DFT results

Ta2Nb2Ru5Co (C2/m) / PBEsol (remark: doubtful: it relaxed to a cell whose proportions differ from the given one's by over 8%) / calculated VBM–CBM gap 0.0 eV